Calculated properties

BaPt2B (Ima2) / r2SCAN / C11 178 GPa / C12 77.7 GPa / C13 62.2 GPa / C22 125 GPa / C23 85.4 GPa / C33 103 GPa
triclinic C23H29O4P (P1) / r2SCAN+rVV10 / C45 1.6 GPa / C46 -0.2 GPa / C56 0.3 GPa
rhombohedral ZnCo4Si3 (R3) / r2SCAN / C11 379 GPa / C12 139 GPa / C13 128 GPa / C33 360 GPa / C44 125 GPa / C14 -1.0 GPa
hexagonal GaAuPd (P-62m) / r2SCAN / C11 210 GPa / C12 122 GPa / C13 138 GPa / C33 145 GPa / C44 67.8 GPa